DFT results

r²SCAN+rVV10 predicts that MeNH2 adsorbed on Ru(0001), with a full layer of H in fcc hollows (molecularly adsorbed at 0.99 per nm²) has a minimum N-Ru distance between adsorbate N and surface Ru of 2.39 angstrom, a maximum adsorption-induced C–N bond length change of 0.006 angstrom, a maximum adsorption-induced C–H bond length change of -0.005 angstrom and a maximum adsorption-induced N–H bond length change of 0.004 angstrom.